Formula & Case & Theory & Remark & Lowest segregation energy relative to the same kind of site in bulk RuAl (negative if bound) [eV] \\
\hline
interstitial oxygen impurity at a Σ5 [001](210) symmetric tilt boundary in RuAl (CsCl structure) & solute coverage 0.84 atoms/nm² & RPBE & not checked against measurements & -0.88 \\